Calculated properties

CaMgGe (Pnma); r²SCAN; CBM effective mass 0.55 m₀
K3TaTeSe3 (R3m); r2SCAN+rVV10; modulus of elasticity in shear 8.2 GPa; elastic modulus 21.3 GPa; Poisson's ratio 0.31; mass per unit volume 4.15 g cm⁻³; B 18.4 GPa; AU 1.6
LaCo5Ge3 (Cmcm); r²SCAN; average La Bader charge 1.59 e; average Co Bader charge -0.09 e; average Ge Bader charge -0.38 e
Ca3Pt2Ga3 (Cmcm); r²SCAN; average Ca Bader charge 1.38 e; average Pt Bader charge -1.67 e; average Ga Bader charge -0.26 e
Ca3SnH2 (Cmcm); r²SCAN; Pugh ratio (K/G) 1.40; longitudinal wave speed cL 4.98 km/s; transverse sound velocity 3.01 km/s; Debye sound velocity vD 3.33 km/s; Debye temperature θD 354 K; minimal lattice thermal conductivity (k_min) 0.78 W/m·K
Hg2NiF8 (C2/m); r2SCAN with spin–orbit coupling; valence-band spin splitting 0.00 meV; coefficient α of the SOC-induced valence-band spin splitting 0.00 eV Å; spin-splitting energy ΔE (CB) 0.00 meV; k-linear conduction-band spin-splitting coefficient 0.00 eV Å
KTbIn2Cl6 (R3); r2SCAN+rVV10; Cl 3p orbital occupancy per atom 5.5; occupied Cl 3p band center relative to the valence band maximum -2.43 eV
CaGaTaO5 (C2/c); r²SCAN; hole effective mass mh* at 5° to the [101] axis 1.8 m₀; hole effective mass mh* at 11° to the [10−1] axis 3.4 m₀; hole effective mass along b 6.8 m₀
Ac2CoRhO6 (P2_1/c); r2SCAN+U; Co 3d orbital occupancy per atom 7.1; centroid of the occupied Co 3d PDOS (EF = 0) -3.37 eV; Rh 4d orbital occupancy per atom 7.0; centroid of the occupied Rh 4d PDOS (EF = 0) -3.29 eV; Ac 6d orbital occupancy per atom 1.1; centroid of the occupied Ac 6d PDOS (EF = 0) -3.75 eV
LiSrIBr2 (P21/m); HSE; calculated band gap Eg 5.25 eV
Ba4La2RuSbO12 (C2/m); r²SCAN; electron effective mass along the b axis 0.98 m₀
CsCoZrSe3 (P21/m); r2SCAN+rVV10; magnetization M 0.00 μ_B/atom